BLYP predicts that LaAgAlSi₂ (#107) has a mean atomic volume of 22 Å³ per atom.